Calculated properties

## Ga2ZrGe (space group Cmcm)
r2SCAN meta-GGA results
shear modulus: 77 GPa
Young's modulus: 187 GPa

## Ni6GeP2 (space group P-62c)
r2SCAN meta-GGA results
shear modulus: 49 GPa
Young's modulus: 135 GPa

## Ag2Os2Cr3 (space group I4/mmm)
r2SCAN meta-GGA results
shear modulus: 76 GPa
Young's modulus: 195 GPa

## Ba4Fe3CrS8O32 (space group P1)
r2SCAN+U results
shear modulus: 22 GPa
Young's modulus: 56 GPa

## Cd2Ti4N3 (space group P-3m1)
r2SCAN meta-GGA results
shear modulus: 80 GPa
Young's modulus: 204 GPa

## CaBaSi (space group P63mc)
r2SCAN+rVV10 results
shear modulus: 20 GPa
Young's modulus: 49 GPa

## Sn5Ru8Ta3 (space group C2/m)
r2SCAN meta-GGA results
shear modulus: 84 GPa
Young's modulus: 220 GPa

## Hg2CuTi2 (space group I4/mmm)
r2SCAN+rVV10 results
shear modulus: 37 GPa
Young's modulus: 99 GPa

## Hg8CrP15 (space group P3m1)
r2SCAN meta-GGA results
shear modulus: 14 GPa
Young's modulus: 35 GPa

## Rh3Hg2P (space group P4132)
DFT (PBEsol) results
shear modulus: 37 GPa
Young's modulus: 104 GPa

## NiBi3 (space group Pnma)
r2SCAN meta-GGA results
shear modulus: 9 GPa
Young's modulus: 24 GPa

## Ir15Os3W14 (space group Pm)
r2SCAN meta-GGA results
shear modulus: 206 GPa
Young's modulus: 520 GPa

## Nb2AuS4 (space group R-3m)
r2SCAN+rVV10 results
shear modulus: 37 GPa
Young's modulus: 92 GPa

## Sr3KN6 (space group P4/nmm)
r2SCAN+rVV10 results
shear modulus: 17 GPa
Young's modulus: 44 GPa

## Pd2Ni13Ta5 (space group I4/m)
r2SCAN meta-GGA results
shear modulus: 101 GPa
Young's modulus: 265 GPa

## Pt5Ta4Ge5 (space group I-4)
r2SCAN meta-GGA results
shear modulus: 57 GPa
Young's modulus: 154 GPa

## Ag2Ru2O7 (space group Fd-3m)
r2SCAN meta-GGA results
shear modulus: 88 GPa
Young's modulus: 226 GPa

## Cd2Rh4CoSiB2 (space group P4/mbm)
r2SCAN meta-GGA results
shear modulus: 94 GPa
Young's modulus: 247 GPa

## ZrPbO4 (space group I41/a)
r2SCAN meta-GGA results
shear modulus: 42 GPa
Young's modulus: 116 GPa

## Al2Se3 (space group Cc)
r2SCAN meta-GGA results
shear modulus: 23 GPa
Young's modulus: 56 GPa

## Ba4Na2O5 (space group P-3m1)
r2SCAN+rVV10 results
shear modulus: 37 GPa
Young's modulus: 96 GPa

## Hf3N4 (space group I-43m)
r2SCAN meta-GGA results
shear modulus: 113 GPa
Young's modulus: 279 GPa

## Au3Cu2 (space group P4132)
r2SCAN meta-GGA results
shear modulus: 30 GPa
Young's modulus: 83 GPa

## Pb2Na2TeSe2 (space group R-3m)
r2SCAN meta-GGA results
shear modulus: 19 GPa
Young's modulus: 49 GPa